Simulation summary

crystal, space group, case, functional, result
GaO6ScTiZn, "P21/m, #11", -, DFT (r2SCAN), crystallographic density D_x 4.63 g/cm3; atomisation energy per atom 5.75 eV/atom
Hf3La2Mo11O144Y68, "P1, #1", -, DFT (r2SCAN), mean sound velocity (Debye average) 3.94 km s⁻¹; highest acoustic velocity v_max over all propagation directions 6.99 km s⁻¹; lowest elastic wave velocity along any direction 3.08 km s⁻¹; acoustic impedance Z (polycrystal) 36.7 MRayl; amorphous limit of the lattice thermal conductivity at 300 K from the Cahill model 1.12 W m⁻¹ K⁻¹
Hf5O37SZr15, "P1, #1", point defect v_Zr⁰, r2SCANh, change in total supercell magnetisation on introducing a vacancy 0.00 Bohr magnetons
HgZn3O4, P21, -, r2SCAN+rVV10, average volume per atom 12.9 A^3/atom